First-principles data

crystal, symmetry, method, remark, result
monoclinic FeIrNa₂O₆, "Cm, monoclinic", r²SCAN+U, -, logarithmic derivative of the magnetic moment with respect to volume 0.25; B 135 GPa
tetragonal AlFeTa₄, "P4/mcc, tetragonal", r2SCAN meta-GGA, -, magnitude of the spin contribution to the iron magnetic moment in the presence of SOC 1.63 μB
rhombohedral C₂CaO₆V, "R3̄, rhombohedral", r²SCAN+U shifted to the HSE06 gap, -, direct-transition absorption onset at α = 1 × 10⁴ cm⁻¹ 3.91 eV; calculated optical absorption onset relative to E_g 0.11 eV; direct-transition absorption onset at α = 10 × 10⁴ cm⁻¹ 6.21 eV; direct absorption coefficient at 589 nm 0.00 per μm; theoretical maximum power conversion efficiency of a 0.5 μm thick solar cell from direct absorption 0.1 %
monoclinic C₁₄H₁₂CuN₄O₄, "P2₁/c, monoclinic", HSE06 hybrid DFT, -, calculated lowest direct bandgap 4.04 eV
tetragonal GaInZr₄, "P4/mcc, tetragonal", r2SCAN meta-GGA, -, maximum ρλ over the transport axes 18.1 ×10⁻¹⁶ Ω m²
BaTb2Mn2O7, C2/m, HSE06 hybrid DFT, 4f levels left out, calculated single-spin-channel band gap 4.70 eV
orthorhombic AsNb₂Zr, "Cmcm, orthorhombic", r2SCAN meta-GGA, -, ε_2^inter(3 eV) 16; ε_2^inter(5 eV) 12
monoclinic Ag₂SbSn, "C2/m, monoclinic", HSE06 hybrid DFT, -, calculated electronic band gap 0.0 eV